Computed values

gas-phase protolysis Ni(tmeda)Cl2 + HCOOH → Ni(tmeda)(HCOO)Cl + HCl, tmeda: tetramethylethylenediamine / transition-state theory with Eckart tunneling on PW6B95-D3(BJ)//ωB97X-D3(BJ) (remark: the same calculation in ωB97M-V missed its lab check on rates) / base-10 logarithm of the limiting high-pressure rate constant k∞ in cm³ molecule⁻¹ s⁻¹ at 100 °C -16.6 / base-10 logarithm of the limiting high-pressure rate constant k∞ in cm³ molecule⁻¹ s⁻¹ at 200 °C -16.3 / base-10 logarithm of the limiting high-pressure rate constant k∞ in cm³ molecule⁻¹ s⁻¹ at 300 °C -16.1 / base-10 logarithm of the limiting high-pressure rate constant k∞ in cm³ molecule⁻¹ s⁻¹ at 400 °C -15.9
the Ni vacancy on Ni/Si-terminated δ-Ni2Si(001), ideal cut, lowest-energy termination / RPBE (remark: not checked against measurements; a lower form of the defect may exist; this ideal face wouldn't be stable in equilibrium) / ΔEf^eff vs. stoichiometric bulk at 300 °C 0.42 eV
antipolar orthorhombic ZrO2 (Pbca) with 12.5 cat.% Y, 6.25 cat.% Si and charge-compensating oxygen vacancies (3.12% of O sites), stress-free, one quasi-random Zr26Y4Si2O62 cell / r2SCAN+rVV10 / volume per cation 34.13 Å^3
gaseous trifluoroacetylacetone (enol) (Htfac), C atom (bonded to 3 H and C), isolated molecule / RPBE ΔSCF on r2SCAN+rVV10 geometries / C 1s BE (vs. E_vac, one-point calibration to experiment) 291.60 eV / C 1s binding energy shift relative to C bonded to 4 H in gas-phase CH4 0.76 eV
the gas-phase dissociation CoCl(CO)⁺ → CoCl + CO⁺ / ωB97M-V//ωB97X-D3(BJ) (remark: not checked against measurements) / dissociation energy (T = 0 K) 7.02 eV
gaseous Ga(allyl)2, name: bis(allyl)gallium / ωB97X-D3(BJ) / zero-point vibrational energy (ZPVE) 3.801 eV
amorphous Ta2O5 surface with an OH density of 4.7 nm⁻², reaction MoO2Br2 → MoO2Br* + Br*, 1.27 nm² cell / HSE06-D3(BJ)//r2SCAN+rVV10 (remark: r2SCAN+rVV10 missed its lab check on barriers; a higher saddle may lie on the way; one patch of a glass that a learned potential made; other bonds change too; the saddle may be that of another motion; the slab has a lower form) / saddle-point energy relative to the isolated reactants -1.63 eV
freestanding (110)-oriented ZrO2 thin film 12 cation layers thick, cut from the ferroelectric orthorhombic Pca2_1 phase, polar axis c, bare / r2SCAN+rVV10 (remark: not checked against measurements) / average bond length d_avg of surface O coordinated to 2 metal atoms 2.01 angstrom / mean Bader charge qB of μ_2-O at the surface -1.26 e / average bond length d_avg of surface O coordinated to 3 metal atoms 2.12 angstrom / mean Bader charge qB of μ_3-O at the surface -1.32 e
bare Ru(0001) versus methylated amorphous SiO2 (a model of SiOCH), with 2.8 Si-CH3 and 1.4 OH per nm², initial uptake of (1,3-cyclohexadiene)(p-cymene)ruthenium after the inhibitor (dimethylamino)trimethylsilane (100 Pa; a full layer wherever it stays), precursor at 10 Pa / transition-state theory on rev-vdW-DF2//r2SCAN+rVV10 (no better than guessing on published processes) (remark: this method missed its lab check on sticking probabilities; first steps on ideal surfaces, not a film's selectivity; one patch of a glass that a learned potential made; the limits are for a further step that takes 1 s or no time; the slab may have a lower form; this approach missed its lab check on selectivity; uptake on Ru(0001) is rough; uptake on SiOCH is rough) / lower limit of log10 r_uptake(Ru(0001)) − log10 r_uptake(SiOCH) at 250 °C 1.3 / lower limit of log10 r_uptake(Ru(0001)) − log10 r_uptake(SiOCH) at 350 °C 1.2 / upper estimate of log10 of the uptake rate on Ru(0001) relative to SiOCH at 250 °C 3.0 / upper estimate of log10 of the uptake rate on Ru(0001) relative to SiOCH at 350 °C 4.7
(2×1)-reconstructed Si(100) with each dimer capped by one OH and one H (OH groups all on the same side of the row), reaction OH* + BuSH → SBu* + H2O (BuSH = butanethiol), 1.18 nm² cell, gas at 10 Pa / transition-state theory on r2SCAN+rVV10 (remark: this method missed its lab check on sticking probabilities) / Arrhenius Ea of the reaction from the adsorbed state at 250 °C 1.08 eV / log10 of the prefactor of the reaction from the adsorbed state in s⁻¹ at 250 °C 11.9 / log10 of the first-order rate constant for reaction of the adsorbed species, in s⁻¹, at 250 °C 1.5 / log10 of the reverse rate constant in s⁻¹ at 250 °C 2.4 / lg of the reactive collision probability at the surface at 250 °C -11.1
α-Al2O3(0001), hydroxylated, 15.3 bridging OH groups/nm², reaction O-H* + Hf(NEtMe)4 → O-Hf(NEtMe)3* + HNEtMe (first ligand exchange), 1.37 nm² cell / rev-vdW-DF2//r2SCAN+rVV10 (remark: not checked against measurements; includes a rearrangement after desorption; other bonds change too) / desorption energy E_des (gaseous product) -0.91 eV
Ta3Be2 (space group P4/mbm, tetragonal) / r2SCAN + spin-orbit coupling (remark: not checked against measurements) / areal ballistic conductance for transport normal to the (001) plane 0.941 ×10¹⁵ S/m² / areal ballistic conductance for transport normal to the (100) plane 0.675 ×10¹⁵ S/m² / areal ballistic conductance for transport normal to the (110) plane 0.640 ×10¹⁵ S/m² / areal ballistic conductance for transport normal to the (101) plane 0.911 ×10¹⁵ S/m² / areal ballistic conductance for transport normal to the (111) plane 0.872 ×10¹⁵ S/m² / average Sharvin conductance per unit area over all plane orientations 0.775 ×10¹⁵ S/m²
amorphous SiO2 surface with an OH density of 4.1 nm⁻², bis(cyclopentadienyl)ruthenium adsorbed on a full inhibitor layer of butylphosphonic acid (bound by BuPO3H2 + OH* → PC4H10O3* + H2O; 3.4 per nm²), 1.45 nm² cell / transition-state theory on r2SCAN+rVV10 (remark: not checked against measurements; one patch of a glass that a learned potential made; the slab has a lower form; with estimated vibrations) / Arrhenius activation energy of molecular desorption at 250 °C 0.70 eV / log10 of the frequency factor for molecular desorption in s⁻¹ at 250 °C 16.3 / log10 k_des (k_des in s⁻¹) for desorption of the intact molecule at 150 °C 8.0 / log10 k_des (k_des in s⁻¹) for desorption of the intact molecule at 250 °C 9.6 / log10 k_des (k_des in s⁻¹) for desorption of the intact molecule at 350 °C 10.7
gaseous BCl2(OiPr), name: dichloro(isopropoxy)borane / ωB97M-V without VV10//ωB97X-D3(BJ) / molecular dipole moment 2.77 D
single Li atom on freestanding 1H-WS2 monolayer with two adjacent S vacancies in the top S layer, where it lands from below / r2SCAN+rVV10 / electrons lost by Li according to Bader charge analysis 0.91 e / Hirshfeld magnetic moment of Li 0.00 μB / N↑ − N↓ 1 μB / nearest-neighbor Li–S distance 2.37 angstrom / nearest-neighbor Li–W distance 3.03 angstrom
gas-phase ion-pair formation e⁻ + Zn(OH)(Me-amd) → Zn(Me-amd)⁺ + OH⁻ + e⁻, Me-amd: N,N'-dimethylacetamidinato / PBE0-D3(BJ)//ωB97X-D3(BJ) (remark: not checked against measurements) / minimum energy thermochemically required for the reaction at 0 K 9.09 eV
gas-phase reaction TaCl(OH)4 → Ta(OH)4 + Cl / CCSD(T)//PBE0-D3(BJ) / enthalpy of bond dissociation at 298 K 434.9 kJ/mol
the reaction COH* → OH* + C* on Al/Ir-terminated IrAl(110) / rev-vdW-DF2 (remark: not checked against measurements) / reaction energy with each species adsorbed separately 0.41 eV
BaF2 (bulk) (space group Fm-3m), etch reaction BaF2(s) + 2 Hacac(g) → Ba(acac)2(g) + 2 HF(g) / r2SCAN+rVV10 / overall reaction energy, normalised to the number of atoms removed 3.59 eV
surface decomposition of SiHBr* to SiH* + Br* on the Si termination of NbSi2(10-12) / harmonic transition-state theory on r2SCAN+rVV10//rev-vdW-DF2 (remark: the same calculation in rev-vdW-DF2 missed its lab check on barriers; an earlier saddle may be higher) / log10(k1/s⁻¹), forward step, T = 200 °C 8.0 / log10(k1/s⁻¹), forward step, T = 300 °C 8.8 / log10(k1/s⁻¹), forward step, T = 400 °C 9.4 / log10(k_rev/s⁻¹) at 300 °C, per site at unit coverages 3.0
elementary step AlH(CH3)I* + * → AlHI* + CH3* on Al-terminated Al3Ta(110) / rev-vdW-DF2 (remark: this method puts whole depositions too far uphill) / reaction energy with each species adsorbed separately 0.68 eV
gas-phase reaction Al(CH3CH(CH3)O)(N(CH3)2)2 → Al(CH3CH(CH2)O)(N(CH3)2) + HN(CH3)2 / transition-state theory on ωB97M-V//PBE0-D3(BJ) with Lindemann falloff (remark: this method missed its lab check on main-group rates; the saddle lies below the separated products) / log10 of the rate coefficient in s⁻¹ at 300 °C with N2 as bath gas at 100 Pa -2.8
SiC (carborundum) (space group P63mc, hexagonal), (10-11) cleavage, 4H polytype, cut between atomic planes 0.48 Å apart, with Si outermost on one side and C on the other / r2SCAN meta-GGA (remark: on a k-mesh that may miss the band edges) / calculated band gap at a rigid opening of 1.4 Å 0.00 eV / calculated band gap at a rigid opening of 1.9 Å 0.04 eV / calculated band gap at a rigid opening of 2.6 Å 0.25 eV / calculated band gap at a rigid opening of 3.6 Å 0.28 eV
gaseous BBr3(CO), name: tribromo(carbonyl)boron / ωB97X-D3(BJ) / Hirshfeld partial charge on boron 0.01 e / Hirshfeld net atomic charge on each bromine -0.09 e / Hirshfeld (stockholder) charge of bound CO 0.25 e